Calculations on a slab model of the (10-11) surface of V7Co6 (about 8 Å thick, with Fe for the outermost Co) with PBEsol (remark: doubtful: the cells may differ in a second way, such as a distortion that only some of them made, so their differences needn't come from the stated change) yield a net moment of 0.23 μB/atom.
With rVV10, we obtain for In7GaSe4S4 (P1) a theoretical gap between filled and empty levels of 0.185 eV.
With r2SCAN, we obtain for SrMg2P2O8 (P-3) a volume of 14.3 Å³/atom.
With PBEsol+DMFT, we obtain for an iron-for-aluminum substitution (Fe_{Al}) in L10 TiAl (25% Fe) a largest lasting moment of a d shell in the paramagnet of 1.237 μB and a largest instantaneous moment of a d shell of 2.124 μB.
Calculations on TaWSi (Pnma, orthorhombic) with PBEsol yield a density of states within about 0.4 eV of the Fermi level of 0.601 states/eV per atom.
With BEEF-vdW, we obtain for a tungsten-for-calcium substitution (W_{Ca}) in K2NiF4-type Ca2SiO4 (1 in 10) a theoretical widest gap near the Fermi level of 2.451 eV and a theoretical gap between filled and empty levels of 0.000 eV.
With r2SCAN, we obtain for a neutral vacant mercury site (Va_{Hg}) (site 2 of 4) in ordered Cd0.5Hg0.5S0.625Te0.375 (Pm, monoclinic) (32-atom cell) a mean outward shift of the defect site's first shell of neighbours of -0.303 Å and a largest shift of a host atom of 0.374 Å.
Calculations on a neutral vacant sodium site (Va_{Na}) in NaGdS2 (R-3m, rhombohedral) (28-atom cell) with HSE06 yield a net spin moment of the cell of 48 μB and a largest spin moment on one atom of 6.866 μB.
Calculations on Co5NiCu2 (Pmm2, orthorhombic) with AM05 yield a density of states within about 0.4 eV of the Fermi level of 1.150 states/eV per atom, a spin polarisation near the Fermi level of -65.43 % and a largest spin moment on one atom of 1.593 μB.
With r2SCAN, we obtain for the (110) surface of CaAg2In (Fm-3m, cubic) (9.8 Å film) a mean distance to the nearest neighbour of 2.930 Å, a distance between the film's outermost nuclei of 8.528 Å and a shortest distance between two atoms of 2.881 Å.
With PBEsol, we obtain for the (110) surface of CaSn2S3 (I4/mmm, tetragonal) (8.6 Å film) a surface energy of 0.37 J/m2.
Calculations on PtPd2Cu (Cmcm, orthorhombic) with EAM (force field) yield a volume of 13.9 Å³/atom.
Calculations on the (010) surface of BaIr2Sn2 (Fddd, orthorhombic) (8.6 Å film) with PBEsol yield a surface energy of 1.10 J/m2.
With r²SCAN+D4, we obtain for a phosphorus-for-nitrogen substitution (P_{N}) in Sr3MgN (R-3m, rhombohedral) (1 in 7) a density of states within about 0.4 eV of the Fermi level of 0.741 states/eV per atom.
Calculations on the (100) surface of ordered InP0.25As0.75 (Pmn2_1, orthorhombic) (10.7 Å film) with HSE06 yield an ionization energy of 5.33 eV.
With HSE06, we obtain for a slab model of the (001) surface of Nb2Cu (about 9 Å thick, with V for the outermost Nb) (remark: doubtful) a work function of 3.29 eV.